Hf(NMe2)4* on bare Re(0001) (adsorbed as the whole molecule, 0.95 per square nanometre) was studied in rev-vdW-DF2, where its shortest N-Re bond length between adsorbate and surface equals 2.32 Å.